strained cells' stresses (r2SCAN+rVV10) run on W3Se5S [C2/m], temperature: 300, bands: hse06, carriers: holes, doping: 19 finished: P-wave modulus M as provided to AMSET = 104 GPa
HSE06+D3 run on zircon-type ScPO4 [I41/amd] finished: total magnetic moment per atom = 0.00 Bohr magnetons per atom
r2SCAN+rVV10 run on SbSeS5 [P1] finished: mean atomic volume = 28.3 Å³ per atom
PBEsol, with HSE06's band energies run on Cs2AgAlCl6 [Fm-3m], carriers: both finished: electron mobility μ_e along the most favorable axis, from full electron–phonon matrix elements = 37 cm²/Vs, product of the electron mobility and the 3/2 power of the relative DOS effective mass = 7 cm²/Vs, τ_m (electrons) = 7 fs, abs(S) at n_e = 10¹⁸ cm⁻³ (same model) = 340 uV/K, acoustic phonon contribution to electron resistivity (to the nearest 5%) = 0.00 %, n-type density-of-states effective mass from HSE06 bands = 0.33 m_0